DFT results

Compound, Symmetry, Case, Functional, Result
ceria (CeO2), Fm-3m, at 5 GPa, DFT (PBEsol), lowest Γ-point phonon frequency excluding acoustic modes (imaginary reported as negative) 299.7 cm^-1
rhombohedral TiSiC2, No. 160, (0001)-plane biaxial strain: +1%, DFT (PBEsol), "lowest Γ-point phonon frequency excluding acoustic modes (imaginary reported as negative) 169.3 cm^-1; mean phonon thermal conductivity κ_ph at a temperature of 300 K 102.1 W/(m K); κ_L (⊥ c, 300 K) 123.2 W/(m K); lattice thermal conductivity κ_L along c at room temperature 59.80 W/(m K); direction-averaged lattice contribution to the thermal conductivity at room temperature with every element isotopically pure 112.9 W/(m K)"
tetragonal intermetallic WMoAgAl5, No. 123, -, PET-OMat-S (machine-learned potential), lowest Γ-point phonon frequency excluding acoustic modes (imaginary reported as negative) 73.43 cm^-1
tetragonal InScN2 (indium scandium nitride), No. 115, -, PET-OMat-S (machine-learned potential), lowest Γ-point phonon frequency excluding acoustic modes (imaginary reported as negative) 156.4 cm^-1